Q: What does SG4 give for Nb6GePt [Pm-3]?
A: The computed band gap is 0.00 eV.